Simulation summary

r2SCAN+rVV10 gives Ru adatom on free-standing DV-graphene with 4 rim C atoms exchanged for N (activated state for permeation through the membrane) a distance of the atom from the monolayer mid-plane of 0.00 Å, a Bader charge on the Ru atom of 1.17 e, a m_Hirshfeld(Ru) of 1.67 μ_B, a net magnetic moment (spin) of 2 μ_B, a minimum Ru–N distance of 1.95 Å and an energy penalty for distorting the sheet of 0.83 eV.